DFT results

hexagonal Mg2Ni, at a pressure of 5 GPa by GGA-PBE → lattice constant a 5.083 Å, lattice constant c 12.92 Å, density 3.699 g/cm³, mean distance to the nearest neighbour 2.590 Å, shortest distance from Ni to its first shell of neighbours 2.542 Å, longest distance from Ni to its first shell of neighbours 2.630 Å; vs experimental value: Mg2Ni (Ca, P6222) at ambient pressure: a = 5.18, c = 13.19 Å; Mg2Ni (Mg2Ni type, P6222) at ambient pressure: density = 3.46 g/cm³
Li2CoO2F (#164) by PBE+U → lattice constant a 2.838 Å, lattice constant c 14.12 Å
CdMnO2 (R-3m), +2.25% biaxial strain in the (0001) plane by GGA-PBE (remark: not the ground state) → lattice constant a 3.338 Å, lattice constant c 15.74 Å, density 6.538 g/cm³, mean distance to the nearest neighbour 2.295 Å, shortest distance from Mn to its first shell of neighbours 2.255 Å, longest distance from Mn to its first shell of neighbours 2.255 Å
cubic PbHfO3 (Pm-3m), started as Pm-3m by GGA-PBE → lattice constant a 4.169 Å, density 9.941 g/cm³, mean distance to the nearest neighbour 2.257 Å, shortest distance from Pb to another atom 2.948 Å
Ca2SnZrO6 (#225), at a pressure of 20 GPa by GGA-PBEsol → lattice constant a 7.855 Å, density 5.291 g/cm³, mean distance to the nearest neighbour 2.119 Å, shortest distance from Zr to its first shell of neighbours 1.977 Å, longest distance from Zr to its first shell of neighbours 1.977 Å, change in volume -9.274 %
Y2Ni3PCl (#160) by GGA-PBE → lattice constant a 5.329 Å, lattice constant c 15.04 Å, density 5.660 g/cm³, mean distance to the nearest neighbour 2.392 Å, shortest distance from Y to its first shell of neighbours 2.712 Å, longest distance from Y to its first shell of neighbours 3.183 Å
Ti2Ta2Ru5Al (#38), [001] axis strained uniaxially by +1% by r²SCAN → lattice constant a 3.096 Å, lattice constant b 4.354 Å, lattice constant c 22.03 Å, density 11.07 g/cm³, mean distance to the nearest neighbour 2.647 Å, shortest distance from Ru to its first shell of neighbours 2.628 Å
Y2Sc3N5 (#166) by GGA-PBEsol → lattice constant a 3.275 Å, lattice constant c 40.08 Å, density 5.120 g/cm³, mean distance to the nearest neighbour 2.298 Å, shortest distance from N to its first shell of neighbours 2.277 Å, longest distance from N to its first shell of neighbours 2.372 Å
TaVO4 (Cmmm), at 5 GPa by GGA-PBEsol → lattice constant a 6.602 Å, lattice constant b 6.513 Å, lattice constant c 2.977 Å, density 7.676 g/cm³, mean distance to the nearest neighbour 1.971 Å, mean distance from the V site to its 6 nearest neighbours 1.970 Å
CdZnSSe (#156), under biaxial strain of +3% in the (11-20) plane by r²SCAN → lattice constant a 4.126 Å, lattice constant c 13.88 Å, density 4.828 g/cm³, mean distance to the nearest neighbour 2.471 Å, shortest distance from Cd to its first shell of neighbours 2.550 Å, longest distance from Cd to its first shell of neighbours 2.690 Å
YTi2Pb2Sb (#99), at a pressure of 2 GPa by GGA-PBE → lattice constant a 4.300 Å, lattice constant c 8.276 Å, density 7.823 g/cm³, mean distance to the nearest neighbour 2.978 Å, mean distance from the Pb site to its first shell of neighbours 3.095 Å
ilmenite-type MnGeO3 (#148) by r²SCAN → lattice constant a 5.017 Å, lattice constant c 14.37 Å, density 5.585 g/cm³, mean distance to the nearest neighbour 1.919 Å; vs experimental value: a = 5.015 Å (ilmenite, high-pressure phase); MnGeO3 (orthopyroxene (enstatite type), Pbca): density = 4.777 g/cm³ (X-ray lattice constants)
TiSi6C7 (#160) by GGA-PBEsol → lattice constant a 3.104 Å, lattice constant c 53.84 Å, density 3.332 g/cm³, mean distance to the nearest neighbour 1.897 Å, shortest distance from Ti to its first shell of neighbours 1.977 Å, longest distance from Ti to its first shell of neighbours 2.056 Å
Li2AuP (P63/mmc), -1.2% biaxial strain in the (0001) plane by GGA-PBEsol → lattice constant a 4.181 Å, lattice constant c 7.761 Å, density 6.836 g/cm³, mean distance to the nearest neighbour 2.490 Å, shortest distance from Au to its first shell of neighbours 2.414 Å, longest distance from Au to its first shell of neighbours 2.414 Å
GeSi4C (#44) by LDA → lattice constant a 3.564 Å, lattice constant b 3.630 Å, lattice constant c 15.47 Å, density 3.267 g/cm³, mean distance to the nearest neighbour 2.166 Å
AgO (P42/mmc) by GGA-PBEsol → lattice constant a 3.227 Å, lattice constant c 5.477 Å, density 7.214 g/cm³, mean distance to the nearest neighbour 2.116 Å; vs experimental value: AgO (P21/c): density = 7.4 g/cm³ (pycnometer)